DFT results

Task: estimate the r2SCAN+rVV10 result for the perovskite compound KNbO3 ((001) film at +3% biaxial strain, space group Amm2) (remark: not checked against measurements).
Answer: E(strained) − E(stress-free) 47.3 meV per formula unit and mean in-plane stress (positive for tension) 4.1 GPa

Q: What does DFT-LDA give for the layered Ruddlesden-Popper perovskite Sr3Ti2O7 ((001) film at -1% biaxial strain, space group I4/mmm) (remark: not checked against measurements; its symmetry isn't settled)?
A: The E(strained) − E(stress-free) is 32.2 meV per formula unit and the mean in-plane stress (positive for tension) is -3.6 GPa.

Q: What does DFT-LDA give for oxygen-deficient Al-doped rutile TiO2 (2 Ti-site Al and 1 O vacancy in 8 f.u.) (lowest arrangement found, (001) film at -2% biaxial strain, space group Cm) (remark: not checked against measurements)?
A: The E(strained) − E(stress-free) is 25.1 meV per formula unit and the mean in-plane stress (positive for tension) is -7.0 GPa.

Q: What does r2SCAN+rVV10 give for perovskite CaTiO3 ((001) film at +2% biaxial strain, space group Pmn21) (remark: not checked against measurements)?
A: The E(strained) − E(stress-free) is 42.0 meV per formula unit and the mean in-plane stress (positive for tension) is 5.2 GPa.

Q: What does DFT (PBEsol) give for perovskite (SrTiO3)_4 containing 1 substitutional Ba at Sr positions ((001) film at -1% biaxial strain, space group P4mm) (remark: not checked against measurements; for one orientation of the dopants; its symmetry isn't settled)?
A: The E(strained) − E(stress-free) is 8.2 meV per formula unit and the mean in-plane stress (positive for tension) is -2.6 GPa.

Task: estimate the DFT-LDA result for rutile TiO2 ((110) film at +1% biaxial strain, space group Imma) (remark: not checked against measurements).
Answer: E(strained) − E(stress-free) 11.1 meV per formula unit and mean in-plane stress (positive for tension) 5.2 GPa

Q: What does r2SCAN+rVV10 give for perovskite CaHfO3 ((001) film at -1% biaxial strain, space group P21/m) (remark: not checked against measurements)?
A: The E(strained) − E(stress-free) is 14.1 meV per formula unit and the mean in-plane stress (positive for tension) is -3.6 GPa.

Task: estimate the r2SCAN+rVV10 result for the perovskite compound SrHfO3 ((110) film at -2% biaxial strain, space group Pnma) (remark: not checked against measurements).
Answer: E(strained) − E(stress-free) 51.4 meV per formula unit and mean in-plane stress (positive for tension) -6.7 GPa

Q: What does DFT (PBEsol) give for oxygen-deficient Ga-doped rutile TiO2 (2 Ti-site Ga and 1 O vacancy in 8 f.u.) (lowest arrangement found, (110) film clamped to the lattice of SnO2, space group P1) (remark: not checked against measurements; for one orientation of the dopants)?
A: The E(strained) − E(stress-free) is 205.5 meV per formula unit, the mean in-plane stress (positive for tension) is 12.5 GPa, the basal-parameter misfit strain imposed on the film plane (+ tensile, − compressive) is 3.81 % and the film in-plane strain set through cell parameter c (positive in tension) is 8.21 %.

Task: estimate the r2SCAN+rVV10 result for rutile TiO2 with 1 Sn for Ti in 8 formula units ((110) film at +2% biaxial strain, space group Cm) (remark: not checked against measurements).
Answer: E(strained) − E(stress-free) 32.2 meV per formula unit and mean in-plane stress (positive for tension) 7.4 GPa

Task: estimate the DFT-LDA result for oxygen-deficient Al-doped rutile TiO2 (2 Ti-site Al and 1 O vacancy in 16 f.u.) (lowest arrangement found, (100) film at -2% biaxial strain, space group Cm) (remark: not checked against measurements; the rutile cell can't hold a distortion that may lower it).
Answer: E(strained) − E(stress-free) 23.4 meV per formula unit and mean in-plane stress (positive for tension) -6.3 GPa

Q: What does DFT-LDA give for the perovskite compound CaTiO3 ((001) film clamped to the lattice of SrVO3, space group P21/m) (remark: not checked against measurements)?
A: The E(strained) − E(stress-free) is 1.4 meV per formula unit, the mean in-plane stress (positive for tension) is 1.2 GPa and the ε_biaxial (positive in tension) is 0.25 %.

Task: estimate the r2SCAN+rVV10 result for perovskite (SrTiO3)_4 containing 1 substitutional Ba at Sr positions ((111) film clamped to the lattice of SrRuO3, space group Pm) (remark: not checked against measurements; for one orientation of the dopants).
Answer: E(strained) − E(stress-free) 1.5 meV per formula unit, mean in-plane stress (positive for tension) -1.2 GPa and ε_biaxial (positive in tension) -0.37 %

Q: What does DFT (PBEsol) give for the perovskite compound SrTiO3 ((001) film at -1% biaxial strain, space group I4cm) (remark: not checked against measurements)?
A: The E(strained) − E(stress-free) is 5.3 meV per formula unit and the mean in-plane stress (positive for tension) is -2.0 GPa.

Task: estimate the r2SCAN+rVV10 result for the perovskite compound BaZrO3 ((111) film at 0% biaxial strain, space group C2/m) (remark: not checked against measurements; its symmetry isn't settled).
Answer: E(strained) − E(stress-free) 0.0 meV per formula unit and mean in-plane stress (positive for tension) 0.0 GPa

Task: estimate the r2SCAN+rVV10 result for rutile TiO2 ((111) film strained 50% of the way to the lattice of IrO2, space group C2/m) (remark: not checked against measurements; its symmetry isn't settled).
Answer: E(strained) − E(stress-free) 8.1 meV per formula unit, mean in-plane stress (positive for tension) -1.0 GPa, basal-parameter misfit strain imposed on the film plane (+ tensile, − compressive) -1.20 % and film in-plane strain set through cell parameter c (positive in tension) 3.56 %

Q: What does DFT (PBEsol) give for the perovskite compound NaTaO3 ((001) film at +3% biaxial strain, space group Cc) (remark: not checked against measurements)?
A: The E(strained) − E(stress-free) is 86.1 meV per formula unit and the mean in-plane stress (positive for tension) is 6.8 GPa.

Task: estimate the r2SCAN+rVV10 result for rutile TiO2 ((110) film strained 25% of the way to the lattice of RuO2, space group Cmmm) (remark: not checked against measurements; its symmetry isn't settled).
Answer: E(strained) − E(stress-free) 6.9 meV per formula unit, mean in-plane stress (positive for tension) 1.9 GPa, basal-parameter misfit strain imposed on the film plane (+ tensile, − compressive) -0.64 % and film in-plane strain set through cell parameter c (positive in tension) 1.32 %

Q: What does DFT (PBEsol) give for anatase TiO2 with 1 Zr for Ti in 8 formula units ((001) film at -2% biaxial strain, space group P2) (remark: not checked against measurements; its symmetry isn't settled)?
A: The E(strained) − E(stress-free) is 24.0 meV per formula unit and the mean in-plane stress (positive for tension) is -5.4 GPa.

Task: estimate the DFT-LDA result for perovskite SrTiO3 with 3 Ba for Sr in 4 formula units (lowest arrangement found, (111) film clamped to the lattice of SrRuO3, space group Pm) (remark: not checked against measurements; for one orientation of the dopants).
Answer: E(strained) − E(stress-free) 32.8 meV per formula unit, mean in-plane stress (positive for tension) -6.1 GPa and ε_biaxial (positive in tension) -1.54 %

Q: What does DFT-LDA give for silicon-alloyed rutile TiO2 containing 1 Si in place of Ti per 8 formula units ((001) film at 0% biaxial strain, space group C2/m) (remark: not checked against measurements)?
A: The E(strained) − E(stress-free) is 0.0 meV per formula unit and the mean in-plane stress (positive for tension) is 0.0 GPa.

Q: What does r2SCAN+rVV10 give for perovskite (SrTiO3)_8 containing 4 substitutional Ba at Sr positions (one quasi-random cell, (001) film at 0% biaxial strain, space group Cc) (remark: not checked against measurements; for one orientation of the dopants)?
A: The E(strained) − E(stress-free) is 0.1 meV per formula unit and the mean in-plane stress (positive for tension) is 0.1 GPa.

Q: What does r2SCAN+rVV10 give for perovskite (SrTiO3)_4 containing 1 substitutional Zr at Ti positions ((001) film at +1% biaxial strain, space group P1) (remark: not checked against measurements; for one orientation of the dopants)?
A: The E(strained) − E(stress-free) is 19.2 meV per formula unit and the mean in-plane stress (positive for tension) is 3.0 GPa.

Q: What does r2SCAN+rVV10 give for perovskite SrTiO3 with 1 La for Sr and 1 Al for Ti in 4 formula units (lowest arrangement found, (111) film at -2% biaxial strain, space group P1) (remark: not checked against measurements; for one orientation of the dopants)?
A: The E(strained) − E(stress-free) is 62.3 meV per formula unit and the mean in-plane stress (positive for tension) is -8.8 GPa.